Calculated properties

crystal	space group	case	experiment	method	remark	result
rhombohedral GaAl5N6 (gallium aluminum nitride)	R3, No. 146	germanium dopant on a gallium site (Ge_Ga), 1 out of 4	-	DFT-PBE	-	computed largest energy gap near the Fermi level 3.060 eV; computed occupied-unoccupied gap 0.000 eV
tetragonal BaSrTi2O6 (barium strontium titanium oxide)	I4mm, No. 107	-	Ba0.5Sr0.5TiO3 (alloy, Pm-3m): optical gap 3.05 eV (film, spin-coated at 5500 rpm on Si, annealed at 850 C, Tauc plot from reflectance)	DFT-PBE	-	computed largest energy gap near the Fermi level 1.834 eV; computed occupied-unoccupied gap 1.834 eV
rock-salt BaTe	Fm-3m	neutral H interstitial, 32-atom cell	-	DFT-HSE06	-	computed largest energy gap near the Fermi level 1.031 eV; computed occupied-unoccupied gap 0.879 eV; M_tot per cell 1 Bohr magnetons; maximum site-projected spin moment 0.186 Bohr magnetons
orthorhombic SrTiO3 (strontium titanium oxide)	Amm2, No. 38	neutral titanium vacancy (V_Ti), simulation box of 30 atoms	undoped SrTiO3 (Pm-3m): band gap 3.2 eV (bulk)	DFT-PBEsol	-	computed largest energy gap near the Fermi level 2.331 eV; computed occupied-unoccupied gap 0.000 eV
trigonal Al3AsSb2	P3m1, No. 156	tin dopant on an antimony site (Sn_Sb) (site 3 of 4), 1 out of 12	-	DFT-r2SCAN	-	computed largest energy gap near the Fermi level 0.330 eV; computed occupied-unoccupied gap 0.000 eV
cubic Si3C5	P-43m, No. 215	neutral carbon vacancy (V_C) (next to 1 C), simulation box of 32 atoms	-	DFT (LDA)	-	computed largest energy gap near the Fermi level 1.080 eV; computed occupied-unoccupied gap 0.000 eV
monoclinic BiSb3Se3Te3	Pm, No. 6	neutral antisite selenium on the tellurium sublattice (Se_Te) (next to 2 Bi and 1 Sb), simulation box of 40 atoms	-	r2SCAN+rVV10	-	computed largest energy gap near the Fermi level 0.311 eV; computed occupied-unoccupied gap 0.311 eV
TiSiC2	P3m1	N substituting for C (site 4 of 6), 1 in 18	-	HSEsol	doubtful: the k-mesh, or the interpolation on it, may be too coarse	computed largest energy gap near the Fermi level 0.812 eV; computed occupied-unoccupied gap 0.218 eV
rhombohedral ordered Mg0.5Zn0.5O	R3m, No. 160	neutral oxygen self-interstitial (O_i), simulation box of 28 atoms	Mg0.5Zn0.5O (alloy): band gap 4.5 eV (film)	PBE0@PBE	-	computed largest energy gap near the Fermi level 4.286 eV; computed occupied-unoccupied gap 4.286 eV
tetragonal Ba2SrTi3O9 (barium strontium titanium oxide)	P4mm, No. 99	neutral barium vacancy (V_Ba) (site 2 of 2), simulation box of 30 atoms	-	DFT-r2SCAN	-	computed largest energy gap near the Fermi level 1.983 eV; computed occupied-unoccupied gap 0.000 eV
CsRbH2	R-3m	neutral Rb-on-Cs antisite, 28-atom cell	-	revPBE	-	computed largest energy gap near the Fermi level 2.737 eV; computed occupied-unoccupied gap 2.737 eV
α-BiFeO3	-	-	ordered moment 3.7 μB (perovskite, for Fe, neutron diffraction)	DFT-HSE06	-	computed largest energy gap near the Fermi level 3.450 eV; computed occupied-unoccupied gap 3.450 eV; maximum site-projected spin moment 4.132 Bohr magnetons